Computed values

With rev-vdW-DF2, we obtain for RuO4 adsorbed on Ru/Si-terminated CsCl-type RuSi(110) precovered with 16.5 Ru per nm² (0.97 nm² cell) (remark: the surface itself rearranges; it may split as it lands) a shortest adsorbate-surface Ru-Ru bond length of 2.48 angstrom, a d(O_ads–Ru_surf), shortest of 1.82 angstrom and a max. Ru-O bond length (adsorbate) of 2.14 angstrom.